First-principles data

Task: estimate the r2SCAN result for Hf2Zr2N3 [C2/m].
Answer: width of the hyperbolic range of photon energy 0.00 eV, chroma C* 6, lightness L* 82, redness a* -2, yellowness b* 6 and least plasma energy over polarisations 3.74 eV

Task: estimate the r²SCAN+U result for natrochalcite-type NaNi2H3S2O10 (remark: the magnetic order is undecided).
Answer: magnetic moment 0.22 μB per atom

Task: estimate the HSE06 result for CuZnGaSe3 [Cm].
Answer: computed band gap 1.25 eV

Q: What does r2SCAN give for LiRu6P4 [P-6m2]?
A: The magnetic moment is 0.00 μB per atom.